| Formula | System | Functional | Remark | Correlation energy U including structural relaxation [eV] |
|---|---|---|---|---|
| (O2)_i in a-Ga2O3 | site: beside a void, form at q = 0: triplet O2, metal bonds: none on either O | HSE06 (relaxed in HSE06) | a learned potential made the glass; not checked against measurements, and a related check on crystals missed; one site in one model | -1.52 |